DFT results

trigonal AsP (P3m1, no. 156), bands: hse06, direction: fastest, kelvin: 300, field: 100, length: 50, screening: 0.019
functional: ensemble Monte Carlo (on r2SCAN's valleys corrected by HSE06, with an input set by hand)
remark: with an input chosen by hand, with couplings borrowed from higher states
electron peak velocity v$_{peak}$: 1.20 10⁷ cm/s
field required for 90% of maximum electron velocity: 41 kV/cm
drop in electron drift velocity from its peak to its value at twice the peak field: 9 %
electron drift velocity at 100 kV/cm: 1.15 10⁷ cm/s
average carrier energy for electrons under a 100 kV/cm applied field: 0.295 eV
average electron velocity over the first 50 nm at 100 kV/cm: 1.64 10⁷ cm/s

CdI (R3m), bands: hse06, direction: fastest, kelvin: 300, field: 100, length: 50
functional: ensemble Monte Carlo (on r2SCAN's valleys corrected by HSE06)
electron peak velocity v$_{peak}$: 0.56 10⁷ cm/s
field required for 90% of maximum electron velocity: 25 kV/cm
electron peak-velocity field: 35 kV/cm
drop in electron drift velocity from its peak to its value at twice the peak field: 25 %
electron drift velocity at 100 kV/cm: 0.35 10⁷ cm/s
average carrier energy for electrons under a 100 kV/cm applied field: 0.403 eV

BeSiS3 (C2221), bands: r2scan, direction: fastest, kelvin: 300, field: 20, length: 50
functional: Monte Carlo on r2SCAN's valleys
electron peak velocity v$_{peak}$: 1.19 10⁷ cm/s
field required for 90% of maximum electron velocity: 120 kV/cm
drop in electron drift velocity from its peak to its value at twice the peak field: 9 %
electron drift velocity at 20 kV/cm: 0.47 10⁷ cm/s
average carrier energy for electrons under a 20 kV/cm applied field: 0.059 eV
average electron velocity over the first 50 nm at 20 kV/cm: 0.41 10⁷ cm/s

rhombohedral LiIn$_{4}$AlSe$_{3}$S$_{5}$ (R3m, no. 160), bands: hse06, direction: fastest, kelvin: 300, field: 100, length: 50
functional: ensemble Monte Carlo (on r2SCAN's valleys corrected by HSE06)
electron peak velocity v$_{peak}$: 1.56 10⁷ cm/s
field required for 90% of maximum electron velocity: 43 kV/cm
electron peak-velocity field: 58 kV/cm
drop in electron drift velocity from its peak to its value at twice the peak field: 22 %
electron drift velocity at 100 kV/cm: 1.28 10⁷ cm/s
average carrier energy for electrons under a 100 kV/cm applied field: 0.476 eV

tetragonal BeInAlS$_{4}$ (I$\bar{4}$, no. 82), bands: hse06, direction: fastest, kelvin: 300, field: 100, length: 50, height: 0.67
functional: ensemble Monte Carlo (on r2SCAN's valleys corrected by HSE06, with an input set by hand)
remark: with an input chosen by hand
electron peak velocity v$_{peak}$: 1.52 10⁷ cm/s
field required for 90% of maximum electron velocity: 120 kV/cm
electron peak-velocity field: 180 kV/cm
drop in electron drift velocity from its peak to its value at twice the peak field: 24 %
electron drift velocity at 100 kV/cm: 1.27 10⁷ cm/s
average carrier energy for electrons under a 100 kV/cm applied field: 0.089 eV

orthorhombic SiSeS (I2$_{1}$2$_{1}$2$_{1}$, no. 24), bands: hse06, direction: fastest, kelvin: 300, field: 100, length: 50
functional: ensemble Monte Carlo (on r2SCAN's valleys corrected by HSE06)
remark: with couplings borrowed from higher states
electron peak velocity v$_{peak}$: 0.89 10⁷ cm/s
field required for 90% of maximum electron velocity: 140 kV/cm
drop in electron drift velocity from its peak to its value at twice the peak field: 16 %
electron drift velocity at 100 kV/cm: 0.69 10⁷ cm/s
average carrier energy for electrons under a 100 kV/cm applied field: 0.063 eV
average electron velocity over the first 50 nm at 100 kV/cm: 0.67 10⁷ cm/s

CdI2-type SiS2 (P-3m1)
functional: ensemble Monte Carlo (on r2SCAN's valleys corrected by HSE06)
remark: still rising where the simulation ends
electron peak velocity v$_{peak}$: 1.58 10⁷ cm/s

orthorhombic AgIn$_{2}$AsS$_{2}$ (Cmc2$_{1}$, no. 36), bands: hse06, direction: fastest, kelvin: 300, field: 100, length: 50
functional: ensemble Monte Carlo (on r2SCAN's valleys corrected by HSE06)
electron peak velocity v$_{peak}$: 2.15 10⁷ cm/s
field required for 90% of maximum electron velocity: 13 kV/cm
electron peak-velocity field: 17 kV/cm
drop in electron drift velocity from its peak to its value at twice the peak field: 29 %
average electron velocity over the first 50 nm at 100 kV/cm: 4.30 10⁷ cm/s
longitudinal electron mobility (∥ E, Monte Carlo): 2100 cm²/Vs

orthorhombic Ag$_{2}$SiSeS$_{2}$ (Cmc2$_{1}$, no. 36), bands: hse06, direction: fastest, kelvin: 300, field: 100, length: 50
functional: ensemble Monte Carlo (on r2SCAN's valleys corrected by HSE06)
electron peak velocity v$_{peak}$: 1.61 10⁷ cm/s
field required for 90% of maximum electron velocity: 33 kV/cm
electron peak-velocity field: 47 kV/cm
drop in electron drift velocity from its peak to its value at twice the peak field: 32 %
electron drift velocity at 100 kV/cm: 1.03 10⁷ cm/s
average carrier energy for electrons under a 100 kV/cm applied field: 0.445 eV

tetragonal LiIn$_{2}$AsS$_{2}$ (I$\bar{4}$m2, no. 119), bands: hse06, direction: fastest, kelvin: 300, field: 100, length: 50
functional: ensemble Monte Carlo (on r2SCAN's valleys corrected by HSE06)
electron peak velocity v$_{peak}$: 1.94 10⁷ cm/s
field required for 90% of maximum electron velocity: 33 kV/cm
electron peak-velocity field: 45 kV/cm
drop in electron drift velocity from its peak to its value at twice the peak field: 32 %
electron drift velocity at 100 kV/cm: 1.23 10⁷ cm/s
average carrier energy for electrons under a 100 kV/cm applied field: 0.755 eV

tetragonal ZnBeS$_{2}$ (I$\bar{4}$2d, no. 122), bands: hse06, direction: fastest, kelvin: 300, field: 100, length: 50
functional: ensemble Monte Carlo (on r2SCAN's valleys corrected by HSE06)
electron peak velocity v$_{peak}$: 1.47 10⁷ cm/s
field required for 90% of maximum electron velocity: 120 kV/cm
drop in electron drift velocity from its peak to its value at twice the peak field: 13 %
electron drift velocity at 100 kV/cm: 1.23 10⁷ cm/s
average carrier energy for electrons under a 100 kV/cm applied field: 0.084 eV
average electron velocity over the first 50 nm at 100 kV/cm: 1.17 10⁷ cm/s

KCd4ScTe6 (P-3m1), bands: hse06, direction: fastest, kelvin: 300, field: 100, length: 50
functional: ensemble Monte Carlo (on r2SCAN's valleys corrected by HSE06)
remark: still rising where the simulation ends
electron peak velocity v$_{peak}$: 0.46 10⁷ cm/s